First-principles data

We ran WC on FePb4 (space group P4/mcc) and found that its net magnetization is 0.4 μB per atom.
When Ta2Ir5Mn (space group Amm2) is calculated with r2SCAN, the net magnetization is 0.4 μB per atom.
When trigonal VMo$_{3}$S$_{7}$Se (space group P3m1) is calculated with HSE06+D3(BJ), the net magnetization is 0.1 μB per atom.
We ran PBEsol+SOC on MnAu2Sn (space group Fm-3m) (-1.5% uniaxial strain along [111]) and found that its net magnetization is 1.0 μB per atom.